Computed values

| Compound | Symmetry | Case | Method | Remark | Result | experiment |
|---|---|---|---|---|---|---|
| monoclinic Rh4CoNi5 | #12 | - | r²SCAN | - | volume 12.1 Å³ per atom | - |
| Ta4Cr3 | Cmmm | V substituting for Ta (15-fold site), 1 in 16 | r2SCAN+SOC | doubtful: it includes the strain energy of another functional's geometry | substitution energy 0.61 eV | - |
| hawleyite (cadmium sulfide) | - | - | r²SCAN | - | lattice constant a 5.888 Å | a = 5.82 Å (zincblende, 300 K) |
| tetragonal CeAu4ZnGa | #119 | - | HISS | - | density of states within about 0.4 eV of the Fermi level 0.329 states/eV per atom; spin polarisation near the Fermi level 0.29 %; largest spin moment on one atom 0.994 μB | - |
| trigonal HfNb2V3N6 | #156 | - | r²SCAN | - | density of states within about 0.4 eV of the Fermi level 0.350 states/eV per atom | - |
| Cu3Au-type PtCu3 | - | Fe_Cu, 1/24 substitution | r²SCAN | - | lattice constant a 3.687 Å; mean distance from the doped site to its 12 nearest neighbours 2.612 Å; change in volume per atom 0.316 % | - |
| Ba3IrC3N3 | P63/m | (0001) surface, 5.7 Å film | r²SCAN | - | electron affinity 1.43 eV | - |
| rhombohedral Ba4Ag2Ga | #166 | V_Ba^{0} (13-fold site), 28 atoms per supercell, pure elements as reference | GGA-PBEsol | - | defect formation energy 1.81 eV | - |
| triclinic BaAg2SnS3Se | #1 | Hg_Ag (site 2 of 2), 1/8 substitution | r²SCAN | - | lattice constant a 6.455 Å; lattice constant b 6.494 Å; lattice constant c 6.564 Å; mean distance from the doped site to its 5 nearest neighbours 2.895 Å; change in volume per atom 0.387 % | - |
| In3AlAs3Sb | Pmm2 | P substituting for Sb, 1 in 4 | vdW-DF2 | doubtful: it includes the strain energy of another functional's geometry | substitution energy -0.51 eV | - |
| cubic MgHfRhGa | #216 | In_Ga, 1/8 substitution | HSE06 | - | density of states within about 0.4 eV of the Fermi level 0.377 states/eV per atom | - |
| monoclinic Ca2FeIrO6 | #12 | - | r2SCAN+rVV10 | not the ground state | density of states within about 0.4 eV of the Fermi level 0.268 states/eV per atom; spin polarisation near the Fermi level -62.21 %; largest spin moment on one atom 3.951 μB | - |
| monoclinic Ga3AlN3As | #8 | - | r²SCAN | - | density of states within about 0.4 eV of the Fermi level 0.053 states/eV per atom | - |
| trigonal Ba3RuCu2O9 | #164 | V_Cu^{0}, 30-atom host supercell | GGA-PBEsol | - | density of states within about 0.4 eV of the Fermi level 0.566 states/eV per atom; largest spin moment on one atom 0.633 μB | - |
| hexagonal La3TiSb5 | #193 | Mg_Ti, 1/4 substitution | r2SCAN+rVV10 | - | density of states within about 0.4 eV of the Fermi level 0.343 states/eV per atom | - |
| tetragonal Zr2N | #141 | - | r2SCAN+D3(BJ)-ATM | - | density of states within about 0.4 eV of the Fermi level 0.412 states/eV per atom | - |